Crystal, Symmetry, Case, Theory, Remark, Formation energy [eV]
ZrNi4P2, #136, "neutral V_Zr, 28-atom host supercell, chemical potentials taken from the elemental phases", DFT (LDA), doubtful: it includes the strain energy of another functional's geometry, 4.15
In5Ga3As4Sb4, P1, "neutral As-on-Ga antisite (site 2 of 3), 32-atom cell, from the pure elements", MACE-MPA-0 (machine-learned potential), -, 1.16